C14 V2Ta, (10-10) face, film thickness 8.7 Å by GGA-PBEsol => specific surface energy 3.02 J/m²
tetragonal AgLi2NaI4 (I-42m) by GGA-PBEsol => directionally averaged hole effective mass (harmonic mean) 0.998 m0, modulus of rigidity (Hill average) 3.47 GPa, polycrystalline Young's modulus (Hill) 9.74 GPa, stiffness matrix element C11 20.36 GPa, stiffness matrix element C12 15.16 GPa
Cs2Pt3Se4 (Fmmm), Br substituting for Se, 1 in 16 by vdW-DF-cx => net spin magnetic moment per cell 0.999 μB, largest local spin magnetic moment μ_spin 0.187 μB
cubic NiPtC6N6 (Fm-3m), neutral C_N, supercell of 28 atoms by r²SCAN => mean outward NN displacement Δr around the defect -0.072 angstrom, maximum change in position of a host atom 0.072 angstrom